{"formula": "CoAl", "sg": "Pm-3m", "case": "in compression along [110], other stresses relaxed", "xc": "DFT (r2SCAN)", "small-strain Young's modulus [GPa]": 355}